Calculated properties

With PET-OMAD-S (machine-learned potential), we obtain for a titanium-for-vanadium substitution in Hf2VN3 (P-3m1) (1 in 4) a substitution energy of -1.58 eV.
With HSE06 hybrid DFT, we obtain for a zinc-for-platinum substitution in Ti2Pt2Pd (P4/mbm) (1 in 12) a substitution energy of 1.76 eV.
Calculations on a silicon-for-gallium substitution in Y2Co4GaGe3 (P-4m2) (1 in 4) with GAM (remark: doubtful: it includes the strain energy of another functional's geometry) yield a substitution energy of -0.94 eV.
Calculations on a molybdenum-for-silicon substitution in SiN2 (Pa-3) (1 in 16) with r2SCAN meta-GGA yield a substitution energy of 5.07 eV.
With BEEF-vdW, we obtain for a sodium-for-niobium substitution in strontium aluminum niobate (Fm-3m) (1 in 4) a substitution energy of 11.82 eV.
Calculations on a platinum-for-silver substitution in Ca2AgIn (Fm-3m) (1 in 8) with vdW-DF-cx (remark: doubtful: it includes the strain energy of another functional's geometry) yield a substitution energy of -0.81 eV.
With r2SCAN+rVV10, we obtain for a copper-for-nickel substitution (11-fold site) in Ni6HfGe4 (P-6m2) (1 in 18) a substitution energy of 0.67 eV.
Calculations on a germanium-for-gallium substitution in ScGaAl2N4 (Cmmm) (1 in 4) with PET-OMat-S (machine-learned potential) yield a substitution energy of 1.30 eV.
With r2SCAN+rVV10, we obtain for a palladium-for-rhodium substitution in La3Ir7Rh2 (C2/m) (1 in 6) (remark: doubtful: it includes the strain energy of another functional's geometry) a substitution energy of -0.16 eV.
With r2SCAN+D3(BJ)-ATM, we obtain for a phosphorus-for-nitrogen substitution in Zr6In2N (Fm-3m) (1 in 4) a substitution energy of 1.43 eV.
With PET-OMat-S (machine-learned potential), we obtain for a germanium-for-carbon substitution in Nb4AlSnC2 (P-6m2) (1 in 8) a substitution energy of 3.40 eV.
Calculations on Sn substituting for Sb (site 3 of 3) in Ga7AsSb6 (Imm2) (1 in 12) with HSE06 hybrid DFT yield a substitution energy of 1.04 eV.
Calculations on a phosphorus-for-selenium substitution (site 1 of 2) in Mo2S3Se (R3m) (1 in 6) with DFT-LDA (remark: doubtful: it includes the strain energy of another functional's geometry) yield a substitution energy of 1.14 eV.
With r2SCAN+D3(BJ), we obtain for a bismuth-for-tellurium substitution in Sn2S3Te (P3m1) (1 in 4) a substitution energy of 0.15 eV.
Calculations on a bismuth-for-arsenic substitution in Sr2As (I4/mmm) (1 in 10) with PET-OMat-S (machine-learned potential) yield a substitution energy of 0.51 eV.
With r2SCAN+D3(BJ), we obtain for Sb substituting for Se (site 2 of 2) in SeS (P212121) (1 in 16) a substitution energy of 0.22 eV.
Calculations on a lanthanum-for-strontium substitution in Sr2VNbO6 (C2/m) (1 in 6) with HSE06 hybrid DFT (remark: doubtful: it includes the strain energy of another functional's geometry) yield a substitution energy of -0.76 eV.
With r2SCAN+rVV10, we obtain for a lithium-for-copper substitution in Hf4CuGaC2 (P-6m2) (1 in 4) a substitution energy of 0.77 eV.
Calculations on Ga substituting for Zn (site 2 of 2) in BeZn3O4 (Pmn21) (1 in 12) with HSE06 hybrid DFT (remark: doubtful: it includes the strain energy of another functional's geometry) yield a substitution energy of 0.74 eV.
Calculations on In substituting for Al (site 1 of 3) in Cu4ZnAl3 (Pmma) (1 in 12) with HSE06 hybrid DFT (remark: doubtful) yield a substitution energy of 0.76 eV.
With mBEEF, we obtain for Cd substituting for Ca in CaTl2O4 (Cmcm) (1 in 6) (remark: doubtful: it includes the strain energy of another functional's geometry) a substitution energy of 4.53 eV.
Calculations on a silver-for-copper substitution in Cu2Ga2STe3 (C2) (1 in 8) with r2SCAN meta-GGA yield a substitution energy of 0.20 eV.
With OFR2, we obtain for a boron-for-nitrogen substitution (next to 3 Mo and 3 V) in V3Mo5N8 (P-3m1) (1 in 16) (remark: doubtful: it includes the strain energy of another functional's geometry) a substitution energy of 1.71 eV.
With DFT (PBEsol), we obtain for a tungsten-for-hafnium substitution (8-fold site) in Hf5Ge3 (P63/mcm) (1 in 20) a substitution energy of 0.99 eV.
With SevenNet-0+D3(BJ) (machine-learned potential), we obtain for Pb substituting for In (site 7 of 7) in In7AlSb8 (P1) (1 in 14) a substitution energy of 0.46 eV.
Calculations on a tin-for-germanium substitution in Cs2GeClBr5 (I4mm) (1 in 4) with SCAN (remark: doubtful: it includes the strain energy of another functional's geometry) yield a substitution energy of -1.27 eV.
Calculations on a bismuth-for-tin substitution (site 2 of 2) in SnGe5 (P1) (1 in 6) with MACE-MPA-0 (machine-learned potential) yield a substitution energy of 0.63 eV.
With PBEsol+D3(BJ), we obtain for iodine on a lattice site in elemental selenium (Pm-3m) (1 in 32) (remark: doubtful: it includes the strain energy of another functional's geometry) a substitution energy of 0.02 eV.
With DFT (PBEsol), we obtain for an indium-for-silver substitution (site 1 of 2) in AuAg2Sn (I-4m2) (1 in 16) (remark: doubtful) a substitution energy of 0.54 eV.
Calculations on Al substituting for Zn in CsRb3Zn2Sn2 (Pm) (1 in 8) with vdW-DF2 (remark: doubtful: it includes the strain energy of another functional's geometry) yield a substitution energy of 0.56 eV.
With SOGGA, we obtain for Br substituting for Te (5-fold site) in Sc4Te4Se (C2/m) (1 in 12) (remark: doubtful: it includes the strain energy of another functional's geometry) a substitution energy of -0.19 eV.
With HSE06 hybrid DFT, we obtain for Si substituting for Al (site 1 of 3) in Ca2IrPt3Al4 (C222) (1 in 12) a substitution energy of 0.37 eV.